Simulation summary

The recoil ejection of SO2 from the surface of MoS₂ monolayer after addition of O at an areal density of 11.5 per square nanometre (whole SO₂ group kicked along the outward surface normal, 2 S–O bonds to the surface, group's S atom 3.55 Å below the topmost atom, 1.40 nm² cell, 0 K) was studied in r2SCAN molecular dynamics (remark: not checked against measurements), where its outward kinetic energy left to the SO3 once it has escaped (estimated after a recoil of 2.898 eV) equals 0.18 eV, its outward kinetic energy left to the SO3 once it has escaped (estimated after a recoil of 4.094 eV) equals 1.24 eV and its outward kinetic energy left to the SO3 once it has escaped (estimated after a recoil of 6.824 eV) equals 3.75 eV.